Calculations on MoOCl4 adsorbed on amorphous MoO3 slab with a surface OH density of 4.1 per nm², modeling the native oxide on molybdenum (1.46 nm² cell, gas at 10 Pa) with transition-state theory on r2SCAN+rVV10 (remark: not checked against measurements; one patch of a glass that a learned potential made) yield a log10(equilibrium coverage) of the molecularly adsorbed species at 250 °C, as a fraction of sites and with reactions neglected of -4.8.

Calculations on the gas-phase reaction B(OEt)3 + H2S → B(OEt)2(SH) + EtOH with PBE0-D3(BJ) (remark: not checked against measurements; the barrier from the reactants' complex may be much higher) yield a Δ‡H (one step, 298 K, from separated reactants) of 101.2 kJ/mol and an Eyring activation entropy of one step at 298 K and 1 bar, with separated reactants as reference of -148 J/(mol K).

With r2SCAN+rVV10 on rev-vdW-DF2 geometries, we obtain for an ordered monolayer of the thiol C12H10S (R-SH → RS* + ½ H2, R = biphenyl-4-yl) on clean Mo(110) (4.09 molecules per nm², 2 per cell) (remark: this kind of calculation missed its lab check; such changes were mostly too negative) a change in work function after coating (Δφ) of -1.63 eV.

With LAK + defect scattering theory, we obtain for Ni on Cu's site in Cu (space group Fm-3m) a residual resistivity per atomic percent in the dilute limit of 0.770 μΩ cm per at.%.

Calculations on an O atom (bonded to 1 In, 1 Ga and 1 Zn; 3.12 Å from the defect) at an O vacancy holding one H (charge +1; as H on metal; the missing O was bonded to 2 In and 2 Zn; nearest metals Zn at 2.0 Å, Zn at 2.0 Å, In at 2.1 Å, Zn at 3.2 Å and Ga at 3.3 Å) in amorphous InGaZnO4 quenched at 270 K/ps with DFT (r2SCAN) (remark: not checked against measurements; a learned potential made the glass; includes a lasting rearrangement of the glass; without the cell's charged background, about 0.2 eV higher per unit of positive charge; with the core hole its sign may differ) yield an initial-state O 1s core-level shift (CLS) from the mean O binding energy in the defect-free film of 0.06 eV and an initial-state contribution to the O 1s binding energy shift, referenced to the same atom with no defect present of 0.15 eV.

Calculations on the etch step (*Si)GeH2(OH) + H2O(g) → *SiH + GeH2(OH)2(g) (H2O breaking the last Ge-Si back bond) on Si(111) with a monolayer of H (one on each outermost Si atom) (1.15 nm² cell) with rev-vdW-DF2//r2SCAN+rVV10 (remark: r2SCAN+rVV10 missed its lab check on barriers; the reference surface relaxed to a lower form) yield an activation energy from the adsorbed state of 1.71 eV, a barrier height relative to the separated reactants of 1.36 eV and a backward activation energy Ea,b (adsorbed products as reference) of 1.36 eV.

Calculations on polar orthorhombic (Pca21) ZrO2 with Sc on 6.25% of the cation sites and compensating vacancies on 1.56% of the O sites ((001) film at +1% biaxial strain, one quasi-random Zr30Sc2O63 cell, lowest unconstrained path found for polarization reversal in 32 formula units) with r2SCAN+rVV10 yield an average volume per cation in the transition-state structure of 34.56 Å³ and a calculated band gap (at the transition state) of 4.10 eV.

With DFT-LDA, we obtain for a bilayer of α-In2Se3-type Ga2S3 (fourfold side up) on α-In2Se3-type Ga2S3 (fourfold side down) sliding from AbBcA BaCcB to AbBcA CbAaC stacking (sites lettered from the bottom, anions in capitals) (remark: not checked against measurements) an energy per unit length of a shear soliton (FK model) of 0.759 eV/nm, an energy per unit length of a tensile strain soliton (FK model) of 1.358 eV/nm and a tensile soliton width (Frenkel-Kontorova model) of 7.27 nm.

Calculations on CHNH(ads) → CNH(ads) + H(ads) on Si-terminated tetragonal WSi2(112) with r2SCAN+rVV10//rev-vdW-DF2 (remark: not checked against measurements; the surface itself rearranges) yield a reaction energy relative to isolated adsorbed species, without coadsorbate interactions of -0.10 eV.

Calculations on the surface reaction cyclo[CH(CH2CH3)CH2CH2CH2CH2]* → cyclo[C(CH2CH3)CH2CH2CH2CH2]* + H* over the Si-terminated (111) plane of CoSi2 with harmonic transition-state theory on optB88-vdW//rev-vdW-DF2 (remark: the same calculation in rev-vdW-DF2 missed its lab check on barriers) yield a log10 of the forward rate coefficient in s⁻¹ at 200 °C of -0.5, a log10 of the forward rate coefficient in s⁻¹ at 300 °C of 1.8, a log10 of the forward rate coefficient in s⁻¹ at 400 °C of 3.3, a lg(k_rev/s⁻¹) at 300 °C, site-normalised, unit coverages of 3.6 and a log10 of the reactive sticking probability at 300 °C of -9.5.

Calculations on a (001) superlattice of perovskite SrTiO3 and BaTiO3 (1 and 3 cation planes in turn, stress-free, space group Cm, pseudocubic axes a ≤ b, single domain at 0 K and fixed strain) with DFT-LDA (remark: the same calculation in r2SCAN+rVV10 missed its lab check; functionals disagree over twofold along one direction; the cell is polar, so this may be a frozen ferroelectric's response; omits the quantum motion that keeps real SrTiO3 non-polar) yield a minimum principal static relative permittivity of 80.6, a middle eigenvalue of ε_static of 166 and an ε_static (largest eigenvalue) of 168.

With LAK ΔSCF on r2SCAN geometries, we obtain for a metal with a share of the trapped electrons at an O vacancy (charge 0) in amorphous In-Zn oxide (In:Zn = 5:1) (remark: not checked against measurements; a learned potential made the glass; most sites may ionize in a larger cell; some sites aren't minima in HSE06; some sites include a lasting rearrangement of the glass) an In 3d ⟨ΔEb⟩ over 10 In sites (zero at the mean In binding energy of the film without defects) of -0.37 eV, a minimum In 3d core-level shift (CLS) across 10 In sites, referenced to the mean In binding energy in the defect-free film of -0.74 eV, a ΔBE(In 3d) relative to the In mean in the defect-free film (max of 10 In sites) of 0.31 eV, an In 3d binding energy shift scatter (1σ, 10 sites where the selected atom is In) of 0.33 eV, an In 3d core-level shift (CLS) averaged over the 3 sites with 3 O as bonded neighbours and referenced to the mean In binding energy in the defect-free film of -0.33 eV and an In 3d core-level shift (CLS) averaged over the 3 sites with 4 O as bonded neighbours and referenced to the mean In binding energy in the defect-free film of -0.29 eV.

With HISS, we obtain for interstitial H near the interface of amorphous HfO2 on amorphous In2O3 (1.7 Å into the amorphous In2O3 from interface 2, bonded to 1 O at charge +1, bonded to 2 In at charge -1) (remark: one site in one model; one charge is only metastable; the same calculation in HSE06 missed its lab check) a thermodynamic transition level ε(+1/-1) relative to the valence band maximum of amorphous In2O3 of 4.45 eV.

Calculations on a pair of neutral Si and Ba atoms in vacuum (lowest electronic state found, classical scattering by the repulsive part of the potential, Si striking Ba at rest, by laboratory energy) with scalar-relativistic r2SCAN (remark: not checked against measurements) yield a nuclear stopping cross section at 120 eV of 158 eV Å², a nuclear stopping cross section at 361 eV of 269 eV Å², a nuclear stopping cross section at 1205 eV of 438 eV Å² and a nuclear stopping cross section at 3614 eV of 621 eV Å².

Calculations on one CO molecule in SiO2 (amorphous) (at one cell's bottleneck, in a ring of 7 Si and 7 O atoms, centred 2.09 Å from the nearest atom of the undisturbed glass, closest contact C to O 2.57 Å) with r2SCAN+rVV10 (remark: not checked against measurements; a learned potential made the glass) yield an activation energy for permeation, from the gas phase to the top of the easiest path through the glass of 0.69 eV, an ETS − E_min for diffusion (TS: highest point of the easiest path through the glass, min: lowest-energy site) of 0.99 eV and a permeation-barrier zero-point correction ΔE_ZPE of 0.05 eV.

Calculations on the gas-phase reaction SiH2(NEt2)2 → SiH(NEt2)2 + H with a collision-limit estimate on PBE0-D3(BJ) (remark: not checked against measurements) yield a log10 of an upper bound on the high-pressure rate constant in s⁻¹ at 200 °C of -23.7, a log10 of an upper bound on the high-pressure rate constant in s⁻¹ at 300 °C of -16.7 and a log10 of an upper bound on the high-pressure rate constant in s⁻¹ at 400 °C of -11.7.

Calculations on Mo at the Σ5 (310)[001] symmetric tilt grain boundary in fcc Rh (substituting for Rh, 4.38 solute atoms per nm²) with PBEsol + Landauer transport (remark: the same calculation in r2SCAN missed its lab check on pure metals' clean boundaries; may not be converged) yield a solute contribution to the specific grain boundary resistance of 0.127 fΩ m², an area-specific resistance of 0.670 fΩ m², a mean reflection coefficient for electrons of 61.1 % and an areal Landauer conductance of 0.9126 ×10¹⁵ S/m².

With transition-state theory on rev-vdW-DF2//r2SCAN+rVV10, we obtain for the reaction [C2H5O]* + MoCl5 → Cl* + [C2H5O]MoCl4* at a full inhibitor layer of ethanol (bound by EtOH → C2H5O* + ½ H2; 6.7 per nm²), less one molecule per cell, on clean W(110) (1.48 nm² cell, gas at 10 Pa) (remark: not checked against measurements; each molecule is taken to wait as the bound ion; from a constrained structure, not a true saddle; the adsorbed precursor is ionized, so this holds only at about one per cell; the reference layer relaxed to a lower form; the separated products may be too high; the top may be a constrained point on the way into the layer; with estimated vibrations) a log10(r_net / s⁻¹) per site at 250 °C, competing reactions neglected of 1.9, a log10(r_net / s⁻¹) per site at 400 °C, competing reactions neglected of 3.3 and a log10(r_net / s⁻¹) per site at 550 °C, competing reactions neglected of 2.5.

Calculations on LaPt (space group Cmcm) with DFT (PBEsol) (remark: not checked against measurements) yield a combined area of the spin-up and spin-down Fermi surfaces of 27.8 Å⁻², a mean Fermi velocity vF of 6.45 ×10⁵ m/s and a density of states at the Fermi level of 0.693 states/(eV atom).

With r2SCAN+rVV10, we obtain for the ligand transfer F* + AlCl(CH3)2 → Cl* + AlF(CH3)2, which hands Cl to a top Zr atom (originally bonded to 6 F) on (100) face of β-ZrF4 (1.54 nm² cell) a Bader charge of the reacting Zr atom at the transition state of 2.84 e, a Bader charge of the reacting F atom at the transition state of -0.85 e, a Bader charge of the reacting Al atom at the transition state of 2.42 e and a Bader charge of the reacting Cl atom at the transition state of -0.65 e.

With HSE06 on r2SCAN geometries, we obtain for a Zn atom (bonded to 4 O; 2.23 Å from the defect) at an O vacancy (charge +2; the missing O was bonded to 1 In and 3 Zn; nearest metals Zn at 1.9 Å, In at 2.1 Å, Zn at 2.2 Å, Zn at 3.1 Å and Zn at 3.2 Å) in amorphous In-Zn oxide (In:Zn = 1:1) (remark: such values missed their lab check; a learned potential made the glass) a ⁶⁷Zn NQCC (C_Q) of 31.9 MHz.

With DFT (r2SCAN), we obtain for RuAl (ruthenium aluminide) (space group Pm-3m) (in compression along [100], other stresses relaxed) a lateral strain ε_lat parallel to [010] at 0.8% axial shortening of 0.3 %, a lateral strain ε_lat parallel to [010] at 2% axial shortening of 0.6 %, a lateral strain ε_lat parallel to [010] at 4% axial shortening of 1.3 %, a lateral strain ε_lat parallel to [010] at 6% axial shortening of 2.0 %, a lateral strain ε_lat parallel to [010] at 8% axial shortening of 2.7 % and a lateral strain ε_lat parallel to [010] at 10% axial shortening of 3.4 %.

With DFT (r2SCAN), we obtain for an O atom (bonded to 4 In; 3.49 Å from the defect) at an O vacancy holding two H (charge +2; as one H on metal and a hydroxyl; the missing O was bonded to 3 In; nearest metals In at 1.8 Å, In at 2.5 Å, In at 2.7 Å, Zn at 3.3 Å and In at 3.5 Å) in amorphous multicomponent oxide with In, Ga and Zn cations in a mole ratio of 3:1:1 (remark: not checked against measurements; a learned potential made the glass; without the cell's charged background, about 0.2 eV higher per unit of positive charge; with the core hole its sign may differ) an initial-state O 1s core-level shift (CLS) from the mean O binding energy in the defect-free film of 0.38 eV and an initial-state contribution to the O 1s binding energy shift, referenced to the same atom with no defect present of -0.12 eV.

Calculations on the aqueous equilibrium [Hf(OH)4(H2O)2] + C2H4O2 ⇌ [Hf(C2H3O2)(OH)3(H2O)2] + H2O (ligand, in any protonation state: acetate) with LC-ωPBE-D3(BJ)/SMD//B3LYP-D4 with no outer waters (remark: not checked against measurements, and ωB97M-V/SMD's mean absolute error on binding constants is 8.1 log units) yield a common logarithm of the reaction equilibrium constant at 25 °C of 5.8.

Calculations on V_O with 2 added H near the a-Al2O3/a-InGaZnO4 interface (0.7 Å into the amorphous InGaZnO4 from interface 2) with DFT (r2SCAN) (remark: one site in one model; a lower structure may be missing; the passivant doesn't stay bonded at the defect; an unsure charge correction; its depth differs with its charge; includes a wider rearrangement of the stack; not checked against measurements) yield an Eb (positive = bound) vs. 2 isolated interstitial H atoms 4.7 Å into a-InGaZnO4, EF at the VBM of a-InGaZnO4 of -0.30 eV, an energy gained by binding 2 separate interstitial H atoms from 4.7 Å into a-InGaZnO4 (positive if bound), EF at the middle of the a-InGaZnO4 band gap of -0.30 eV and a BE (positive if bound) vs. 2 separate interstitial H 4.7 Å into a-InGaZnO4, EF set at the a-InGaZnO4 CBM of -0.30 eV.

With r2SCAN+rVV10, we obtain for RuCpEt(CO)2 adsorbed on TiN(111), with a full layer of O in the places of the next N, and H on one O in three (coverage 1.08 per nm², intact) (remark: an idealized termination) a smallest H-acceptor separation among surface-donated O-H···O hydrogen bonds of 2.19 angstrom and a largest Ru-C bond length change, adsorbed minus free molecule of 0.019 angstrom.

With HSE06 ΔSCF on r2SCAN+rVV10 geometries, we obtain for a C atom (in C3H9Si; bonded to 3 H and Si; one of 3 alike) of the adsorbed product of the step O-H* + SiMe3Cl → O-SiMe3* + HCl on hydroxylated alpha-phase Al2O3 (0001) with 15.3 × 10¹⁴ bridging OH groups per cm² (coverage 0.73 per nm²) (remark: not checked against measurements; the product may have lower forms) a C 1s photoelectron line shift in binding energy, with C coordinated to 3 H and one Si in TMCS vapor set to zero of -1.79 eV.

Calculations on a Re-for-Sc substitution (Re_Sc) in ordered Sc0.125Al0.875N (space group Cm) (an ordered alloy, with the pure elements as reservoirs) with hybrid DFT (HSE06) (remark: a hybrid suits this metal reservoir poorly; not checked against measurements) yield a charge-state 0 formation energy (EF at the VB maximum) of 6.86 eV, a charge-state -1 formation energy (EF at the VB maximum) of 11.33 eV and a charge-state -2 formation energy (EF at the VB maximum) of 16.14 eV.

Calculations on the gas-phase DEA channel C2H3Cl + e⁻ → CHCl⁻ + CH2 (parent molecule: chloroethylene) with ωB97M-V//ωB97X-D3(BJ) (remark: not checked against measurements) yield a thermochemical onset at 0 K of 5.85 eV.

With ωB97M(2)//PBE0-D3(BJ), we obtain for the gas-phase reaction Al(N(CH3)2)2F → AlH(N(CH3)2)F + CH3NCH2 (remark: the same calculation in ωB97M-V missed its lab check on main-group barriers) a ΔH‡_298 (single step) of 179.2 kJ/mol.

Calculations on polar orthorhombic (Pca21) Hf0.5Zr0.5O2 with La on 12.5% of the cation sites and Nb on 12.5% of the cation sites (stress-free, one quasi-random Hf12Zr12La4Nb4O64 cell, uniform polarization reversal through the tetragonal structure) with r2SCAN+rVV10 yield an average anion displacement relative to the cations of 0.536 angstrom and an effective anion charge averaged over the switching path of -1.98 e.

Calculations on the Br⁻ + AsHBr dissociation channel of isolated AsHBr2⁻ with ωB97M-V//ωB97X-D3(BJ) (remark: not checked against measurements) yield an E_diss at 0 K of 1.18 eV.